Calculated properties

Formula	Space group	Case	Method	Remark	Valence band maximum below the vacuum level [eV]	measured
GaCsS$_{2}$-mC16(001)	C2/c	8.3 Å slab	PBEsol	-	5.0	-
Ti2SnGeO8	Immm	(001) surface, 9.8 Å film	r²SCAN	-	7.4	-
ZnCdMg$_{2}$O$_{4}$(110)	P4mm	8.9 Å slab	PBE	-	4.9	-
InGaSb2	P3m1	(11-20) surface, 6.7 Å film	HSE03	-	5.2	-
TaP(110)	I4$_{1}$md	8.3 Å slab	LAK	-	4.0	-
AlCl3	-	two-dimensional (2D) nanosheet	LAK	-	8.4	-
Al4Ga2TeSe5	-	sheet	PBE	doubtful	6.0	-
SnGeS$_{2}$Se$_{2}$	Cm	sheet, 2-layer slab	PBE+D3(BJ)	-	5.8	-
CdCl2-type CoCl$_{2}$	-	sheet, 4-layer slab	PBE	-	6.2	-
rhombohedral Bi$_{2}$Te$_{3}$	-	sheet, 1 layer thick	r²SCAN+D3(BJ)	-	5.6	Bi2Te3 (R-3m): ionisation energy 5.3 eV (photoemission threshold)
SnBiSbTe4	R3m	sheet, 1 layer	r²SCAN	doubtful	5.1	-
CdZnSSe	Pmc21	(010) surface, 7.0 Å film	LDA	-	6.1	-
rhombohedral In$_{2}$O$_{3}$(0001)	-	4.8 Å slab	PBE+D3(BJ)	-	5.6	In2O3 (Ia-3): ionisation energy 8.15 eV
3R-MoTe$_{2}$	-	sheet, 1 layer thick	LDA	-	5.1	MoTe2 (P63/mmc): ionisation energy 4.9 eV ((0001) face, photoemission)
Mo$_{2}$S$_{3}$Se	C2/m	sheet, 2-layer slab	PBE0@PBE	-	6.2	-
InGaAlP3	Cm	(010) surface, 8.0 Å film	PBE	-	5.5	-
ZnGa2S4	R-3m	sheet, 1 layer	LDA	-	5.3	-
PtSn$_{2}$ZrSe$_{8}$	P2/m	sheet, 2-layer slab	PBEsol	-	5.8	-
CsCNO(100)	Pnma	11.7 Å slab	PBEsol	-	5.8	-
Ta$_{2}$O$_{5}$(010)	Cmmm	6.5 Å slab	PBE	-	5.6	-
zinc-blende GaN	F-43m	(110) surface, 6.4 Å film	LAK	-	6.0	GaN (P63mc): ionisation energy 7.5 eV (p-type; sum of electron affinity and band gap)
beta-GaS	P6$_{3}$/mmc	sheet, 4-layer slab	LDA	-	5.7	GaS (P63/mmc): ionisation energy 6.5 eV
diamond cubic Si	Fd-3m	(111) surface, 9.4 Å film, hydrogen-capped	PBEsol	-	4.8	-
Bi$_{3}$SbTe$_{6}$	Cm	sheet, 3-layer slab	r²SCAN+D4	doubtful	5.1	-